Calculated properties

## Mg4S3O16Se in P-4m2
r2SCAN+U, scaled to measurement results
Mn²⁺ emission energy (r2SCAN+U): 2.59 eV

## SnMgCaS4 in P4_122
r2SCAN+U, scaled to measurement results
remark: relaxed in a mixed state, so perhaps too high
Mn²⁺ emission energy (r2SCAN+U): 2.31 eV

## CaK4F6 in R-3c
r2SCAN+U, scaled to measurement results
Mn²⁺ emission energy (r2SCAN+U): 1.95 eV

## TiZn4Ge2SiN8 in P2_1
r2SCAN+U, scaled to measurement results
Mn²⁺ emission energy (r2SCAN+U): 2.13 eV

## MgYSiO4F in C2/c
r2SCAN+U, scaled to measurement results
Mn²⁺ emission energy (r2SCAN+U): 1.77 eV

## AlCdLiF6 in P-6c2
r2SCAN+U, scaled to measurement results
Mn²⁺ emission energy (r2SCAN+U): 2.40 eV

## Sr3Cl2F4 in I4/mmm
r2SCAN+U, scaled to measurement results
Mn²⁺ emission energy (r2SCAN+U): 2.44 eV

## Ca3Sr2F10 in R-3m, ion: Mn2+
r2SCAN+U, scaled to measurement results
Mn²⁺ emission energy (r2SCAN+U): 2.45 eV

## Mg4B6O13 in I-43m
r2SCAN+U, scaled to measurement results
Mn²⁺ emission energy (r2SCAN+U): 2.32 eV

## CaSrNCl in P2_1/m
r2SCAN+U, scaled to measurement results
Mn²⁺ emission energy (r2SCAN+U): 1.87 eV

## RbMgBO3 in C2/m
r2SCAN+U, scaled to measurement results
Mn²⁺ emission energy (r2SCAN+U): 2.23 eV

## GaBeMgF7 in P2_13
r2SCAN+U, scaled to measurement results
Mn²⁺ emission energy (r2SCAN+U): 2.50 eV

## MgHfB2O6 in R-3
r2SCAN+U, scaled to measurement results
Mn²⁺ emission energy (r2SCAN+U): 1.93 eV

## tetragonal garnet calcium metagermanate
r2SCAN+U, scaled to measurement results
Mn²⁺ emission energy (r2SCAN+U): 1.95 eV

## Sr3BrCl5 in C2/m
r2SCAN+U, scaled to measurement results
Mn²⁺ emission energy (r2SCAN+U): 2.12 eV

## AlBeMgF7 in P2_1/c
r2SCAN+U, scaled to measurement results
Mn²⁺ emission energy (r2SCAN+U): 2.42 eV

## Cd2Ag2P3S9 in R32
r2SCAN+U, scaled to measurement results
Mn²⁺ emission energy (r2SCAN+U): 1.50 eV

## BeMgF4 in I-4
r2SCAN+U, scaled to measurement results
Mn²⁺ emission energy (r2SCAN+U): 2.55 eV

## magnesium hafnate in R-3
r2SCAN+U, scaled to measurement results
Mn²⁺ emission energy (r2SCAN+U): 1.93 eV

## SrAs2O6 in P-31m, ion: Mn2+, site: Sr
r2SCAN+U, scaled to measurement results
Mn²⁺ emission energy (r2SCAN+U): 2.63 eV

## SrLi2Br4 in P-1, ion: Mn2+, site: Sr
r2SCAN+U, scaled to measurement results
Mn²⁺ emission energy (r2SCAN+U): 2.13 eV

## SrCdB8O14 in Pmn21, ion: Mn2+, site: Cd
r2SCAN+U, scaled to measurement results
Mn²⁺ emission energy (r2SCAN+U): 2.35 eV

## BaCaGa4O8 in Imm2
r2SCAN+U, scaled to measurement results
Mn²⁺ emission energy (r2SCAN+U): 1.80 eV

## zinc thiogallate in I-42m
r2SCAN+U, scaled to measurement results
Mn²⁺ emission energy (r2SCAN+U): 2.00 eV

## Mg2SrN2 in P-3m1
r2SCAN+U, scaled to measurement results
remark: relaxed in a mixed state, so perhaps too high
Mn²⁺ emission energy (r2SCAN+U): 2.06 eV

## Zn5Se4S in R3m
r2SCAN+U, scaled to measurement results
Mn²⁺ emission energy (r2SCAN+U): 2.24 eV

## Mg3Si4O12 in Cc
r2SCAN+U, scaled to measurement results
Mn²⁺ emission energy (r2SCAN+U): 1.54 eV

## AgMgPS4 in Pna21
r2SCAN+U, scaled to measurement results
Mn²⁺ emission energy (r2SCAN+U): 1.77 eV

## Zn3Ca3Te2O12 in Ia-3d
r2SCAN+U, scaled to measurement results
Mn²⁺ emission energy (r2SCAN+U): 2.25 eV

## zinc dibromide in R-3m
r2SCAN+U, scaled to measurement results
Mn²⁺ emission energy (r2SCAN+U): 1.81 eV

## MgZnTaN3 in Cc
r2SCAN+U, scaled to measurement results
Mn²⁺ emission energy (r2SCAN+U): 1.59 eV

## SnMgTlCsO4 in P2_1
r2SCAN+U, scaled to measurement results
Mn²⁺ emission energy (r2SCAN+U): 2.37 eV